First-principles data

crystal, space group, theory, ΔH_f [eV per atom]
BaV₆O₁₆, "Cm, No. 8", r2SCAN+U, -2.42